Computed values

the product complex of the gas-phase ligand exchange SiHCl(CH3)2 + Al(CH3)3 → SiH(CH3)3 + Al(CH3)2Cl, singlet by PW6B95-D3(BJ)//ωB97X-D3(BJ) (remark: not checked against measurements) → ΔH(298 K) relative to separated reactants -108.0 kJ mol⁻¹
the product complex of the gas-phase ligand exchange SiBr4 + In(CH3)3 → SiBr3CH3 + In(CH3)2Br, singlet by PBE0-D3(BJ)//ωB97X-D3(BJ) (remark: not checked against measurements) → ΔH(298 K) relative to separated reactants -149.7 kJ mol⁻¹
product complex of the gas-phase abstraction Rh(MeCp)(chd) + O → Rh(cyclo[C(CH2)CHCHCHCH])(chd) + OH, triplet; chd: 1,3-cyclohexadiene by PBE0-D3(BJ)//ωB97X-D3(BJ) (remark: not checked against measurements) → ΔH(298 K) relative to separated reactants -193.0 kJ mol⁻¹
reaction intermediate of TiBr4 + TiCl4 → TiBr3Cl + TiBrCl3 (ligand exchange, gas phase), singlet, with both the old and the new bonds by r2SCAN-D4//ωB97X-D3(BJ) (remark: not checked against measurements) → ΔH(298 K) relative to separated reactants 30.0 kJ mol⁻¹
encounter complex for gas-phase conversion of HfF4 and SiH(CH3)3 into HfHF3 and SiF(CH3)3 by ligand exchange, singlet by r2SCAN-D4//ωB97X-D3(BJ) (remark: not checked against measurements) → ΔH(298 K) relative to separated reactants -33.5 kJ mol⁻¹
encounter complex for gas-phase conversion of CuI and BCl3 into CuCl and BCl2I by ligand exchange, singlet by ωB97M-V//ωB97X-D3(BJ) (remark: not checked against measurements) → ΔH(298 K) relative to separated reactants -63.4 kJ mol⁻¹
reaction intermediate of VOCl3 + Al(C2H5)3 → VO(C2H5)Cl2 + Al(C2H5)2Cl (ligand exchange, gas phase), singlet, whose only reacting bonds are the old V-Cl and the new V-C by PW6B95-D3(BJ)//ωB97X-D3(BJ) (remark: not checked against measurements) → ΔH(298 K) relative to separated reactants -62.4 kJ mol⁻¹
product complex of the gas-phase ligand exchange Ni(Me-amd)2 + AlH3 → NiH(Me-amd) + AlH2(Me-amd), singlet; Me-amd: N,N'-dimethylacetamidinate by r2SCAN-D4//ωB97X-D3(BJ) (remark: not checked against measurements; spin-contaminated) → ΔH(298 K) relative to separated reactants -241.3 kJ mol⁻¹
the reactant complex of the gas-phase ligand exchange SnCl2 + AlH(CH3)2 → SnHCl + Al(CH3)2Cl, singlet by ωB97M-V//ωB97X-D3(BJ) (remark: not checked against measurements) → ΔH(298 K) relative to separated reactants -80.7 kJ mol⁻¹
reactant complex of the gas-phase protolysis Sc(acac)3 + HCl → Sc(acac)2Cl + Hacac, singlet; Hacac: acetylacetone (enol), acac: acetylacetonate by r2SCAN-D4//ωB97X-D3(BJ) (remark: not checked against measurements) → ΔH(298 K) relative to separated reactants -37.3 kJ mol⁻¹
post-reaction complex for the gas-phase ligand metathesis IrCl3 + AlI3 → IrCl2I + AlClI2, triplet by ωB97M-V//ωB97X-D3(BJ) (remark: not checked against measurements; strong spin-orbit coupling is left out) → ΔH(298 K) relative to separated reactants -239.1 kJ mol⁻¹
intermediate of the gas-phase ligand exchange Ta(CH3O)5 + SiH3N(CH3)2 → Ta(N(CH3)2)(CH3O)4 + SiH3OCH3, singlet, with both the old and the new bonds by ωB97M-V//ωB97X-D3(BJ) (remark: not checked against measurements) → ΔH(298 K) relative to separated reactants -72.4 kJ mol⁻¹
the product complex of the gas-phase ligand exchange GaH2(C2H5) + AlH3 → GaH3 + AlH2(C2H5), singlet by ωB97M-V//ωB97X-D3(BJ) (remark: not checked against measurements) → ΔH(298 K) relative to separated reactants -132.5 kJ mol⁻¹
reactant complex of the gas-phase reaction Ru(C2H5)Cp(CO)2 + Si(CH3)(OSiH3)3 → Ru(CH3)Cp(CO)2 + Si(OSiH3)3(CH2CH3), singlet; second reactant: a molecular model of a methyl; surface modeled: a low-k organosilicate by ωB97M-V//ωB97X-D3(BJ) (remark: not checked against measurements) → ΔH(298 K) relative to separated reactants -24.6 kJ mol⁻¹
the reactant complex of the gas-phase ligand exchange TiH3I + SiH4 → TiH4 + SiH3I, singlet by PBE0-D3(BJ)//ωB97X-D3(BJ) (remark: not checked against measurements) → ΔH(298 K) relative to separated reactants -52.6 kJ mol⁻¹
an intermediate of the gas-phase ligand exchange Nb(N(CH3)2)5 + BH3 → NbH(N(CH3)2)4 + BH2N(CH3)2, singlet, with both the old and the new bonds by PW6B95-D3(BJ)//ωB97X-D3(BJ) (remark: not checked against measurements) → ΔH(298 K) relative to separated reactants -173.1 kJ mol⁻¹
post-reaction complex for the gas-phase ligand metathesis Ti(CH3)Cl3 + Al(C2H5)3 → Ti(C2H5)Cl3 + Al(C2H5)2(CH3), singlet by r2SCAN-D4//ωB97X-D3(BJ) (remark: not checked against measurements) → ΔH(298 K) relative to separated reactants -45.7 kJ mol⁻¹
product complex of the gas-phase protolysis Ru(CH3)Cp(CO)2 + HCl → Ru(CH3)Cl(CO)2 + CpH, singlet by ωB97M-V//ωB97X-D3(BJ) (remark: not checked against measurements) → ΔH(298 K) relative to separated reactants 37.7 kJ mol⁻¹
product complex of the gas-phase ligand exchange Sb(N(CH3)2)3 + BH3 → SbH(N(CH3)2)2 + BH2N(CH3)2, singlet by r2SCAN-D4//ωB97X-D3(BJ) (remark: not checked against measurements) → ΔH(298 K) relative to separated reactants -224.6 kJ mol⁻¹
product complex of the gas-phase protolysis Ru(CH3)Cp(CO)2 + CH3OH → Ru(CH3O)(CH3)(CO)2 + CpH, singlet by PW6B95-D3(BJ)//ωB97X-D3(BJ) (remark: not checked against measurements) → ΔH(298 K) relative to separated reactants 112.1 kJ mol⁻¹
pre-reactive complex for the oxidative addition reaction NiCl2 + SiHCl3 → NiH(SiCl3)Cl2 in the gas phase, triplet by ωB97M-V//ωB97X-D3(BJ) (remark: not checked against measurements) → ΔH(298 K) relative to separated reactants -32.8 kJ mol⁻¹
reaction intermediate of RhCl3 + Ga(CH3)3 → Rh(CH3)Cl2 + Ga(CH3)2Cl (ligand exchange, gas phase), singlet, with both the old and the new bonds by PW6B95-D3(BJ)//ωB97X-D3(BJ) (remark: not checked against measurements; a ground state's spin is unsure) → ΔH(298 K) relative to separated reactants -135.8 kJ mol⁻¹
an intermediate of the gas-phase ligand exchange RhCl(CO)2 + BBr3 → RhBr(CO)2 + BBr2Cl, singlet, with both the old and the new bonds by PBE0-D3(BJ)//ωB97X-D3(BJ) (remark: not checked against measurements) → ΔH(298 K) relative to separated reactants -122.6 kJ mol⁻¹
the product complex of the gas-phase ligand exchange MoH2Cp2 + TiCl4 → MoHCp2Cl + TiHCl3, singlet by r2SCAN-D4//ωB97X-D3(BJ) (remark: not checked against measurements) → ΔH(298 K) relative to separated reactants 51.5 kJ mol⁻¹
an intermediate of the gas-phase reaction Si(OCH3)3(CH2CH2CH3) + cyclo[NHSiH2NHSiH2] → Si(OCH3)2(CH2CH2CH3)(NHSiH2NHSiH2OCH3), singlet, with both the old and the new bonds; second reactant: a molecular model of a silazane ring of two Si; surface modeled: silicon nitride by PBE0-D3(BJ)//ωB97X-D3(BJ) (remark: not checked against measurements; a structure keeps a stray imaginary mode) → ΔH(298 K) relative to separated reactants 6.6 kJ mol⁻¹
product complex of the gas-phase protolysis Rh(hfac)(CO)2 + HI → RhI(CO)2 + Hhfac, singlet; Hhfac: hexafluoroacetylacetone (enol), hfac: hexafluoroacetylacetonate by PW6B95-D3(BJ)//ωB97X-D3(BJ) (remark: not checked against measurements) → ΔH(298 K) relative to separated reactants -31.5 kJ mol⁻¹
reactant complex of the gas-phase protolysis MoO2(acac)2 + H2O2 → MoO2(acac)(OOH) + Hacac, singlet; Hacac: acetylacetone (enol), acac: acetylacetonate by ωB97M-V//ωB97X-D3(BJ) (remark: not checked against measurements) → ΔH(298 K) relative to separated reactants -41.9 kJ mol⁻¹
the reactant complex of the gas-phase abstraction CrO2Cl2 + SiCl3 → CrO2Cl + SiCl4, doublet by PBE0-D3(BJ)//ωB97X-D3(BJ) (remark: not checked against measurements) → ΔH(298 K) relative to separated reactants -9.5 kJ mol⁻¹
post-reaction complex for the gas-phase ligand metathesis WH3F3 + BH3 → WH4F2 + BH2F, singlet by PBE0-D3(BJ)//ωB97X-D3(BJ) (remark: not checked against measurements) → ΔH(298 K) relative to separated reactants -119.7 kJ mol⁻¹
product complex of the gas-phase abstraction Cu(Me-amd) + O → Cu(CH3NC(CH2)NCH3) + OH, triplet; Me-amd: N,N'-dimethylacetamidinate by r2SCAN-D4//ωB97X-D3(BJ) (remark: not checked against measurements) → ΔH(298 K) relative to separated reactants -384.4 kJ mol⁻¹
product complex of the gas-phase protolysis TaCp(CO)4 + HBr → TaBr(CO)4 + CpH, singlet by r2SCAN-D4//ωB97X-D3(BJ) (remark: not checked against measurements) → ΔH(298 K) relative to separated reactants 61.4 kJ mol⁻¹
the product complex of the gas-phase silylation Ta((CH3)3CN)(N(CH3)2)3 + SiHCl3 → Ta((CH3)3CN)(N(CH3)2)2(SiCl3) + HN(CH3)2, singlet by PBE0-D3(BJ)//ωB97X-D3(BJ) (remark: not checked against measurements) → ΔH(298 K) relative to separated reactants -53.5 kJ mol⁻¹